Computed values

Task: estimate the PBEsol result for RbNbI2Cl4 (P-1).
Answer: enthalpy of formation -1.3 eV/atom

Q: What does r2SCAN give for gallium at the palladium position in tetragonal TiPd2 (No. 139) (1/18 substitution)?
A: The a is 3.268 Å, the c lattice constant is 8.545 Å, the average nearest-neighbor distance at the 14-coordinate dopant site is 2.880 Å and the relative change in mean atomic volume is -0.088 %.